Calculated properties

rev-vdW-DF2 run on CHCHO_ads on iridium (211) finished: shortest interfacial C–Ir bond, adsorbate C to surface Ir = 2.10 Å, shortest interfacial O–Ir bond, adsorbate O to surface Ir = 2.11 Å, adsorbate C–H bond length = 1.10 Å, C–C bond length in the adsorbate = 1.43 Å, adsorbate C–O bond length = 1.27 Å